solid Cr(thd)2(bipy), molecular crystal, space group Pbcn, 4 formula units per primitive cell by rev-vdW-DF2 => average chromium–oxygen bond length 1.969 Å, average chromium–nitrogen bond length 1.992 Å, minimum intermolecular H–H distance 2.12 Å, closest intermolecular C···H contact 2.73 Å, minimum intermolecular C–C distance 3.46 Å